Q: What does DFT-r2SCAN give for Y₂C (space group P6₃/mmc, no. 194)?
A: The real part of the relative permittivity at 633 nm is 6.9 and the optical dielectric constant (imaginary part, 633 nm) is 9.6.

Task: estimate the DFT-r2SCAN result for MgFe3Rh4 (space group R-3m).
Answer: real part of the relative permittivity at 633 nm 3.3 and optical dielectric constant (imaginary part, 633 nm) 31

Task: estimate the DFT-r2SCAN result for LaAgAl2 (space group R-3m).
Answer: real part of the relative permittivity at 633 nm -4.2 and optical dielectric constant (imaginary part, 633 nm) 26

Task: estimate the DFT-r2SCAN result for Zr₂Te (space group C2/m, no. 12).
Answer: real part of the relative permittivity at 633 nm 6.3 and optical dielectric constant (imaginary part, 633 nm) 22

Q: What does DFT-r2SCAN give for Pd2Pt6B (space group Fm-3m)?
A: The real part of the relative permittivity at 633 nm is -14 and the optical dielectric constant (imaginary part, 633 nm) is 19.

Q: What does DFT-r2SCAN give for BaAu4Ga (space group C2/m)?
A: The real part of the relative permittivity at 633 nm is -10 and the optical dielectric constant (imaginary part, 633 nm) is 16.

Task: estimate the DFT-r2SCAN result for MgRu4Si3 (space group P4/mmm).
Answer: real part of the relative permittivity at 633 nm 6.3 and optical dielectric constant (imaginary part, 633 nm) 5.3

Q: What does DFT-r2SCAN give for Sr₂PtAl₇ (space group P-4m2, no. 115)?
A: The real part of the relative permittivity at 633 nm is -0.98 and the optical dielectric constant (imaginary part, 633 nm) is 30.